At the DFT (PBE) level, GaScN$_2$(11$\bar{2}$0) (#156) (10.2 Å film) shows a surface energy of 1.26 J/m2. According to DFT (PBE), delta1-MoN(11$\bar{2}$0) (7.2 Å film) has a surface energy of 1.92 J/m2. According to SCAN, the (11-20) surface of CuCrS2 (R3m) (5.2 Å film) (remark: doubtful: it includes the strain energy of another functional's geometry) has a surface energy of 0.87 J/m2. At the PET-MAD-S 1.6 (machine-learned potential) level, AlInZnO$_4$(11$\bar{2}$0) (#160) (4.9 Å film) shows a surface energy of 1.44 J/m2. According to DFT (PBEsol), TaTe$_4$(110) (#124) (13.8 Å film) has a surface energy of 0.29 J/m2. According to r2SCAN+SOC, NbMoAs$_2$(10$\bar{1}$0) (#164) (14.4 Å film) (remark: doubtful: it includes the strain energy of another functional's geometry) has a surface energy of 1.38 J/m2. At the DFT (PBEsol) level, Co$_2$C(100) (#58) (6.5 Å film) shows a surface energy of 2.73 J/m2. According to DFT (PBE), the (110) surface of Mg3ZnO4 (P4/mmm) (4.2 Å film) (remark: doubtful: it includes the strain energy of another functional's geometry) has a surface energy of 0.78 J/m2. At the DFT (PBEsol) level, NiCoB(010) (#46) (4.9 Å film) shows a surface energy of 3.20 J/m2. Experiment gives ZrO2 (phase not stated) a mean surface energy of 0.6 J/m². According to optB88-vdW, ferroelectric orthorhombic ZrO$_2$(100) (10.5 Å film) (remark: doubtful: it includes the strain energy of another functional's geometry) has a surface energy of 1.60 J/m2. At the Stillinger-Weber (force field) level, the (010) face of Zn3SSeTe (Cm, no. 8) (thickness t = 8.2 Å) shows a surface energy of 0.89 J/m2. According to MACE-MPA-0 (machine-learned potential), MnCd$_2$S$_3$(010) (#44) (6.0 Å film) has a surface energy of 0.42 J/m2.